Calculated properties

tetragonal iron antimonate (I4₁md, tetragonal), biaxially strained by +2.4% in the (001) plane; DFT-PBEsol; net magnetic moment μ: 0.00 μB/atom
tetragonal TiCoIrPt (P4₂22, tetragonal); r2SCAN+rVV10 (remark: doubtful: it includes the strain energy of another functional's geometry); E_form: -0.40 eV atom⁻¹
Ag2Al (Immm); DFT-r2SCAN; density of states N(E) averaged over approximately E_F ± 0.4 eV: 0.229 states/eV per atom
tetragonal Zr₂GeSb₃ (P4̄m2, tetragonal); DFT-r2SCAN; E_form: -0.65 eV atom⁻¹
tetragonal Fr₂CuF₅ (P4/mmm, tetragonal); DFT-r2SCAN (remark: doubtful: the average over energy may be far from the value at the Fermi level itself, and can even change the other way); density of states N(E) averaged over approximately E_F ± 0.2 eV: 0.378 states/eV per atom
rhombohedral SrMg₂Sb₂O₈ (R3̄, rhombohedral), biaxially strained by +0.75% in the (0001) plane; DFT-PBEsol; atomic volume: 13.3 Å³/atom
orthorhombic perovskite barium titanate, +1.8% shear, axes [001] and [010]; DFT-r2SCAN; CBM effective mass: 0.82 m_0; vs lab value: unstrained BaTiO3 (P4mm): electron mass = 6.5 m_e
Cu2Ag7 (P-31m), at 3 GPa; AM05; density of states N(E) averaged over approximately E_F ± 0.2 eV: 0.234 states/eV per atom